Simulation summary

r2SCAN run on MgZr3Cu4 (space group I4/mmm) finished: Zr 4d partial density of states at the Fermi level per eV per Zr atom = 1.26, Cu 3d partial density of states at the Fermi level per eV per Cu atom = 0.15
r2SCAN run on TiIr2Ga2 (space group Pmmn) finished: Ti 3d partial density of states at the Fermi level per eV per Ti atom = 0.65, Ir 5d partial density of states at the Fermi level per eV per Ir atom = 0.31, Ga 4s partial density of states at the Fermi level per eV per Ga atom = 0.042, Ga 4p partial density of states at the Fermi level per eV per Ga atom = 0.30
r2SCAN run on Ag4Zn3Ga (space group P4/mmm) finished: Ag 4d partial density of states at the Fermi level per eV per Ag atom = 0.035, Zn 3d partial density of states at the Fermi level per eV per Zn atom = 0.004, Ga 4s partial density of states at the Fermi level per eV per Ga atom = 0.11, Ga 4p partial density of states at the Fermi level per eV per Ga atom = 0.32
r2SCAN run on MgAuO2 (space group Cmmm) finished: Au 5d partial density of states at the Fermi level per eV per Au atom = 0.19, O 2p partial density of states at the Fermi level per eV per O atom = 0.10